DFT results

an isolated pair of neutral Br and W atoms, lowest electronic state found, head-on collision, by centre-of-mass energy by scalar-relativistic PBE0 (remark: not checked against measurements) → distance of closest approach (at 300 eV) 0.919 Å, distance of closest approach (at 1000 eV) 0.679 Å, distance of closest approach (at 3000 eV) 0.503 Å
low quartz (SiO2), Ga(Si)–B(Si) center, charge -1, spin 1/2, about C1 symmetry, nucleus: Si with 4 O at 1.60 to 1.63 Å, 3.17 Å from the atom with the most spin by DFT-HSE06 (remark: the isotropic part lacks core polarization) → isotropic ²⁹Si hyperfine coupling a 2.63 MHz, axial ²⁹Si hyperfine coupling b (A∥ = a + 2b) -0.47 MHz
brookite TiO2 with 1 Be for Ti and 1 O vacancy in 8 formula units, lowest arrangement found, stress-free by DFT (LDA) (remark: the same calculation in r2SCAN+rVV10 missed its lab check; the brookite cell is partly reconstructed; these methods wrongly put other TiO2 phases below rutile; the brookite cell's phonons weren't tested) → energy relative to the rutile phase -33.3 meV per formula unit
elementary step Ru(OH)* + H* → Ru* + H2O* on RuAl(100) with Al termination by harmonic transition-state theory on r²SCAN+rVV10//rev-vdW-DF2 (remark: the same calculation in rev-vdW-DF2 missed its lab check on barriers; a lower path, on which other bonds change too, may exist) → log10 of the forward rate constant in s⁻¹ (200 °C, per site at unit coverages) 0.6, log10 of the forward rate constant in s⁻¹ (300 °C, per site at unit coverages) 2.6, log10 of the forward rate constant in s⁻¹ (400 °C, per site at unit coverages) 4.0, log10 of the backward rate constant in s⁻¹ (300 °C, per site at unit coverages) 7.0
hexagonal La2O3 (P-3m1), Mn on La's site, net spin 3 μB at charge +1 and 4 μB at charge 0, in a metastable form at charge +1 by DD-r²SCAN (remark: one charge is never the lowest (negative U); may be a broken-symmetry spin state; the host also self-traps holes; such barriers missed their lab check, and real ones can be far lower) → Marcus capture barrier (hole capture at charge 0) 0.00 eV
gas-phase dissociative ionization e⁻ + Rh(acac)(cod) → Rh(acac) + cod⁺ + 2 e⁻, acac: acetylacetonato, cod: 1,5-cyclooctadiene by ωB97M-V//ωB97X-D3(BJ) (remark: not checked against measurements; a ground state's spin is unsure; spin-contaminated) → thermochemical threshold energy at 0 K 12.10 eV
isolated neutral Ti–Se atom pair, lowest state found, impact parameter b = 0, vs. E_cm by scalar-relativistic Hartree-Fock (remark: not checked against measurements) → distance of closest approach (at 1 eV) 1.868 Å, distance of closest approach (at 3 eV) 1.776 Å, distance of closest approach (at 10 eV) 1.583 Å, distance of closest approach (at 30 eV) 1.335 Å, distance of closest approach (at 100 eV) 1.041 Å, distance of closest approach (at 300 eV) 0.788 Å
SiC (P6_3mc), glide on (0001) with slip vector 1/3[2-1-10], 4H polytype, shuffle set, n = 2×10²⁰ cm⁻³ by DFT-r2SCAN → slip vector length 3.078 Å
gas-phase dissociative ionization e⁻ + Rh(hfac)(cod) → Rh(hfac) + cod⁺ + 2 e⁻, cod: 1,5-cyclooctadiene, hfac: hexafluoroacetylacetonato by ωB97M-V//ωB97X-D3(BJ) (remark: not checked against measurements; a ground state's spin is unsure) → thermochemical threshold energy at 0 K 12.13 eV
Cu (Fm-3m), In-Pt pair (In on Cu's site and Pt on Cu's site), 108-site supercell by DFT-r2SCAN (remark: this method missed its lab check on indium's pairs in Cu and Ag) → binding energy (of the most stable configuration found, positive if they attract) 0.036 eV
amorphous mixed oxide of indium, gallium and zinc in the atomic proportions 1:1:2, Ga atom (bonded to 4 O; 2.63 Å from the defect) at an O vacancy (charge +2; the missing O was bonded to 1 In, 1 Ga and 2 Zn; nearest metals Zn at 2.4 Å, Zn at 2.4 Å, Ga at 2.6 Å, Zn at 3.3 Å and Ga at 3.4 Å) by DFT-r2SCAN (remark: such values missed their lab check; a learned potential made the glass; includes a lasting rearrangement of the glass) → quadrupole coupling C_Q of ⁷¹Ga 27.3 MHz, field-gradient asymmetry η 0.24
wurtzite AlN with Sr on 12.5% of the cation sites and Si on 12.5% of the cation sites, stress-free, one quasi-random Al36Sr6Si6N48 cell by DFT-r2SCAN (remark: the same calculation in r2SCAN+rVV10 missed its lab check) → electromechanical coupling kt² 3.3 %
gaseous RuH(CO)4⁻, singlet, anion of: tetracarbonylhydridoruthenium by ωB97X-D3(BJ) → zero-point energy 1.084 eV
gaseous ZrCl4(py), py: pyridine by PBE0-D3(BJ) → dipole moment 7.77 D, HOMO energy -8.52 eV, calculated HOMO-LUMO gap 6.00 eV, zero-point energy 252.7 kJ/mol, standard entropy at 298 K 493 J/(mol K), harmonic wavenumber of the strongest infrared band 400 cm-1
Sc-doped wurtzite GaN with Sc on 33.3% of cation sites, (0001) epitaxial film, -3% biaxial strain, alloy modeled by one Ga32Sc16N48 SQS, polarization reversal of 48 formula units along the lowest path found without constraints by DFT-PBEsol (remark: not checked against measurements) → switching barrier 87.6 meV per formula unit
gaseous SnF4(C2H4)⁻, doublet, anion of: (ethylene)tetrafluorotin by ωB97X-D3(BJ) → Hirshfeld charge on the Sn atom 0.63 e, least positive Hirshfeld charge on one F atom -0.38 e, most positive Hirshfeld charge on one F atom -0.34 e, Hirshfeld charge on the ethylene ligand -0.19 e, Hirshfeld spin population on the Sn atom 0.10, lowest Hirshfeld spin population on one F atom 0.00
Si28B6P4O75 model of BPSG with three B and two P for every 14 Si, reaction Si-O + HF → Si-F + H-O of one molecule with one Si-O bond, for one representative 1.61 Å Si–O bond, attacked Si coordinated by 4 O, leaving O by 2 Si, Si–O–Si angle 137° by PBE0-D3(BJ) on r²SCAN+rVV10 geometries (remark: the same calculation in r2SCAN+rVV10 missed its lab check on reaction energies; the glass is a bond-switching model) → reaction energy (from the free gas and the empty glass, negative if favourable) -0.03 eV
Gd-doped wurtzite GaN with Gd on 8.33% of cation sites, film orientation (0001), -1% biaxial strain, Ga44Gd4N48 simulation cell, one quasi-random structure by r²SCAN+rVV10 (remark: not checked against measurements) → static permittivity perpendicular to c (at fixed strain) 9.98, static permittivity along c (at fixed strain) 11.40
the reaction AlCl3* → AlCl2* + Cl* on Mo(111) by harmonic transition-state theory on rev-vdW-DF2 (remark: this method missed its lab check on barriers; it probably has a faster way to split) → log10 of the forward rate constant in s⁻¹ (200 °C) 9.4, log10 of the forward rate constant in s⁻¹ (300 °C) 9.9, log10 of the forward rate constant in s⁻¹ (400 °C) 10.3, log10 of the backward rate constant in s⁻¹ (300 °C, per site at unit coverages) 7.6, log10 of the reaction probability per collision from the gas (300 °C) 0.0
NiLuGe3 (Cmmm), r2SCAN cell and atomic positions, with b > a > c by r²SCAN+SOC → ballistic conductance per area (across the (001) plane) 0.429 ×10¹⁵ S/m², ballistic conductance per area (across the (100) plane) 0.455 ×10¹⁵ S/m², ballistic conductance per area (across the (010) plane) 0.200 ×10¹⁵ S/m², ballistic conductance per area (across the (110) plane) 0.448 ×10¹⁵ S/m², ballistic conductance per area (across the (101) plane) 0.409 ×10¹⁵ S/m², ballistic conductance per area (across the (011) plane) 0.423 ×10¹⁵ S/m²
Bi2Pt3S2 (I2_13), r2SCAN-relaxed structure by DFT-PBEsol → ballistic conductance per area (across the (001) plane) 0.206 ×10¹⁵ S/m², ballistic conductance per area (across the (110) plane) 0.205 ×10¹⁵ S/m², ballistic conductance per area (across the (111) plane) 0.209 ×10¹⁵ S/m²
water-induced Si–H scission in the Si model cluster Si(SiH3)2(OH)-H under aqueous conditions, associative mechanism, in pure water, 3 extra water molecules treated explicitly by LC-ωPBE-D3(BJ)/SMD//B3LYP-D4 (remark: this method missed its lab check; in ωB97M-V/SMD it lies below a neighboring minimum, so is no barrier from that side) → Gibbs energy of the first transition state relative to the separated reactants (Si-O forms and 2 H transfers, 25 °C) 89.6 kJ/mol
dimerized Ge(100)-(2×1) with one terminal Ge-F bond per dimer atom, etch step (*Ge)2GeF2 + HF(g) → (*Ge)GeF3 + *GeH (HF breaking the Ge-Ge back bond; once the site has reacted with 1 F2), simulation cell of 1.28 nm² by RPBE//r²SCAN+rVV10 (remark: not checked against measurements) → adsorption energy before reaction (negative if bound) -0.07 eV, reaction energy (from the separated reactants to the product) 0.42 eV
the gas-phase dissociation Sn(O)Me2⁺ → SnMe2 + O⁺ by ωB97M-V//ωB97X-D3(BJ) (remark: not checked against measurements; the ion is at best metastable) → dissociation energy at 0 K 9.21 eV
the reaction Mo(NH)I2* → MoNI2* + H* on Mo/N-terminated β-Mo2N(001) by RPBE//rev-vdW-DF2 (remark: this method puts whole depositions too far uphill; the program warned about an electronic state) → reaction energy (each species adsorbed separately) 0.19 eV
first transition state in the aqueous cleavage of the Si-Si bond of Si(OH)3-SiH3 (a cluster model of silicon) by OH⁻ with N(CH3)4⁺, 3 further explicit waters, etchant at 1 mol/L, its parts already together, associative path; at this point: Si-O forms by B3LYP-D4/C-PCM → Si-Si distance (bond to the leaving group) 2.336 Å, magnitude of the imaginary frequency 139 cm-1, Si-O distance (forming bond) 2.421 Å, angle between the forming bond and the bond to the leaving group 76 degrees
tetragonal rutile SnO2, Mg(Sn) center, charge +1, spin 3/2, about Cs symmetry, nucleus: Sn with 6 O at 2.02 to 2.20 Å, 2.2 Å from the atom with the most spin, mean of 2 alike by DD-PBE0 on HSE06 geometries (remark: a lower, rearranged state exists; the ground state is unsure; the isotropic part lacks core polarization) → isotropic ¹¹⁹Sn hyperfine coupling a 42.3 MHz, axial ¹¹⁹Sn hyperfine coupling b (A∥ = a + 2b) 1.87 MHz
gaseous MnCp(CO)2(CNMe), CNMe: methyl isocyanide by ωB97M-V//PBE0-D3(BJ) → ground-state spin multiplicity 1
RhSi (P2_13), freestanding [111]-oriented nanowire, 0.75 nm in diameter,, periodic Rh14Si14 cell of 28 atoms, current parallel to the wire, at 300 K by PBEsol + non-self-consistent spin-orbit coupling on rescaled r²SCAN geometries (remark: not checked against measurements; partly reconstructed from the ideal cut; gapped, so only thermal carriers conduct and the value is very unsure) → ballistic conductance 0.285 G₀, ballistic conductance per cross-sectional area 0.0500 ×10¹⁵ S/m², ratio to the bulk's ballistic conductance per area 0.497, ratio to the bulk's conductivity (at the same constant relaxation time) 0.193
Ta(N(CH3)2)5 adsorbed on N-terminated ε-TaN(10-11) by rev-vdW-DF2 (remark: some starts fell apart, so it may be short-lived) → shortest bond from adsorbate Ta to surface N 2.18 Å, shortest bond from adsorbate Ta to surface Ta 3.28 Å, shortest bond from adsorbate N to surface Ta 2.17 Å, shortest bond from adsorbate C to surface Ta 2.69 Å, shortest bond from adsorbate H to surface Ta 2.08 Å, longest Ta-N bond length within the adsorbate 2.43 Å
gaseous Ir(MeCp)(cod), name: (1,5-cyclooctadiene)(methylcyclopentadienyl)iridium by binary-encounter-Bethe (BEB) theory on Hartree-Fock orbitals with an ωB97M-V threshold (remark: not checked against measurements; Hartree-Fock's electronic state may differ from DFT's) → electron-impact ionization rate coefficient (Maxwellian electrons, kT = 2 eV) 1.7e-15 m³/s, electron-impact ionization rate coefficient (Maxwellian electrons, kT = 3 eV) 1e-14 m³/s, electron-impact ionization rate coefficient (Maxwellian electrons, kT = 5 eV) 5.8e-14 m³/s, electron-impact ionization rate coefficient (Maxwellian electrons, kT = 10 eV) 2.8e-13 m³/s
bare tungsten(110), tricarbonyl(trimethylenemethane)ruthenium adsorbed on a full inhibitor layer of acetylacetone (enol) (bound by Hacac → C5H7O2* + ½ H2; 2.7 per nm²), less one molecule per cell,, A = 1.48 nm² per cell by rev-vdW-DF2//r²SCAN+rVV10 (remark: not checked against measurements) → molecular adsorption energy (negative if bound) -4.27 eV